formula, space group, case, method, remark, heat of formation [eV atom⁻¹]
Al₃Ti₆C₂N, No. 182, -, vdW-DF-cx, doubtful: it includes the strain energy of another functional's geometry, -0.97
Pt₂HfS₆, No. 148, "isolated sheet, 1L nanosheet", optB88-vdW, doubtful: it includes the strain energy of another functional's geometry, -0.80
Cu₄Pd₅W, No. 123, -, SG4, doubtful: it includes the strain energy of another functional's geometry, -0.09
Au₂Sr₄BaO₈, No. 139, -, DFT-HSE06, -, -2.01
MgSr₅Ba₃, No. 44, -, DFT-PBEsol, -, 0.02
ordered Hf₀.₇₅Ti₀.₂₅NiSi, No. 215, -, MACE-MPA-0 (machine-learned potential), -, -0.76
NbInO₃, No. 148, "isolated sheet, 1L nanosheet", rVV10, -, -2.23
AuTa₂, No. 69, -, rev-vdW-DF2, doubtful: it includes the strain energy of another functional's geometry, -0.14
Pd4Au3Sn2, C2/m, -, PET-OMat-S (machine-learned potential), -, -0.34
VTi₂C₂, No. 12, -, DFT-HSE06, doubtful: it includes the strain energy of another functional's geometry, -0.81
Mo₁₀Nb₃TiTa₂, No. 38, -, r2SCAN+SOC, doubtful: it includes the strain energy of another functional's geometry, -0.13
Ga₆S₆TeSe₂, No. 12, -, DFT (LDA), doubtful: it includes the strain energy of another functional's geometry, -0.56